1. Ru2ScGeP in I4mm: PBEsol elastic constant C33 286.5 GPa, elastic constant C44 56.03 GPa, Poisson's ratio (Hill average) 0.313, longitudinal speed of sound in a polycrystal 6.136 km/s, transverse speed of sound in a polycrystal 3.200 km/s, elastic Debye temperature 427.5 K
2. Ni2NbSi2 in I4/mmm: HSE06 elastic constant C33 340.7 GPa, elastic constant C44 100.1 GPa, Poisson's ratio (Hill average) 0.304, longitudinal speed of sound in a polycrystal 6.972 km/s, transverse speed of sound in a polycrystal 3.701 km/s, elastic Debye temperature 528.3 K